First-principles data

Crystal	Case	Theory	Remark	Result
PtSSe/SnS2 heterobilayer (top/bottom) in AbC/BaC stacking, upper layer S-Pt-Se bottom to top	stacking written from the bottom layer up, anion sites capitalized, lattice mismatch fully accommodated by strain	DFT-LDA	not checked against measurements	energy difference relative to the AbC AcB stacking configuration -10.47 meV per unit cell; vertical separation between the closest atomic planes of neighboring layers 2.598 angstrom; electrostatic potential difference (vacuum above minus vacuum below) 385.9 mV; interlayer shear mode (SM) frequency for rigid layers 24.6 cm-1; layer-breathing mode (LBM) frequency for rigid layers 31.9 cm-1
vertically stacked bilayer of SnSSe over ZrSe2 (SnSSe ordered S-Sn-Se from below) at the midway point between AbC AcB and AbC BaC stacking	stacking written from the bottom layer up, anion sites capitalized, lattice mismatch fully accommodated by strain	rev-vdW-DF2	not checked against measurements; rough, as the gap is nearly or fully closed; sensitive to the choice of valence shells	energy difference relative to the AbC AcB stacking configuration 21.72 meV per unit cell; vertical separation between the closest atomic planes of neighboring layers 3.077 angstrom
vertically stacked bilayer of SnSSe over HfSe2 (SnSSe ordered Se-Sn-S from below) at the midway point between AbC AcB and AbC BaC stacking	stacking written from the bottom layer up, anion sites capitalized, lattice mismatch fully accommodated by strain	r2SCAN+rVV10	not checked against measurements	energy difference relative to the AbC AcB stacking configuration 19.60 meV per unit cell; vertical separation between the closest atomic planes of neighboring layers 3.293 angstrom; electrostatic potential difference (vacuum above minus vacuum below) -291.3 mV
vertically stacked bilayer of HfSSe over HfS2 (HfSSe ordered S-Hf-Se from below) at the midway point between AbC AcB and AbC BaC stacking	stacking written from the bottom layer up, anion sites capitalized, lattice mismatch fully accommodated by strain	r2SCAN+rVV10	not checked against measurements	energy difference relative to the AbC AcB stacking configuration 11.55 meV per unit cell; vertical separation between the closest atomic planes of neighboring layers 3.174 angstrom; electrostatic potential difference (vacuum above minus vacuum below) -34.0 mV
ZrSSe/SnS2 heterobilayer, ZrSSe top layer (Se-Zr-S from below) offset by 1/6 of the cell's long diagonal from AbC CbA stacking	stacking written bottom to top (capitals = anions), both layers on one strained lattice, AbC AcB at 1/3	r2SCAN+rVV10	not checked against measurements	energy difference relative to the AbC AcB stacking configuration 40.26 meV per unit cell; vertical separation between the closest atomic planes of neighboring layers 3.464 angstrom; electrostatic potential difference (vacuum above minus vacuum below) 1.3 mV